Calculated properties

We ran r2SCAN+rVV10 on a free-standing ZrO₂ slab (parent phase: monoclinic P21/c, orientation: (001), cation layers: 6) (p(2×1), clean surfaces, 2 substitutional Gd at Zr sites with 1 O vacancy per 54 Å² cell, dopants in the surface cation layer) (remark: not checked against measurements) and found that its mean bond-vector displacement upon doping in cation plane 1 from the face nearest the dopants is 0.67 Å, its mean bond-vector displacement upon doping in cation plane 2 from the face nearest the dopants is 0.30 Å, its mean bond-vector displacement upon doping in cation plane 3 from the face nearest the dopants is 0.14 Å, its mean bond-vector displacement upon doping in cation plane 4 from the face nearest the dopants is 0.07 Å, its mean bond-vector displacement upon doping in cation plane 5 from the face nearest the dopants is 0.05 Å and its mean bond-vector displacement upon doping in cation plane 6 from the face nearest the dopants is 0.04 Å.
When a freestanding (001)-oriented ZrO₂ thin film 6 cation layers thick, cut from the ferroelectric orthorhombic Pca2_1 phase (P along c, 1×2 supercell, 2 × (OH⁻ on the P+ face, H⁺ on the P− face), 1 Al_Zr and 1 F_O per 53 Å² cell, dopants in the central layers) is calculated with r2SCAN+rVV10 (remark: not checked against measurements), the average bond-vector distortion on doping, cation layer 1 counted from the P⁺ face is 0.02 Å, the average bond-vector distortion on doping, cation layer 2 counted from the P⁺ face is 0.02 Å, the average bond-vector distortion on doping, cation layer 3 counted from the P⁺ face is 0.06 Å, the average bond-vector distortion on doping, cation layer 4 counted from the P⁺ face is 0.34 Å, the average bond-vector distortion on doping, cation layer 5 counted from the P⁺ face is 0.54 Å and the average bond-vector distortion on doping, cation layer 6 counted from the P⁺ face is 0.61 Å.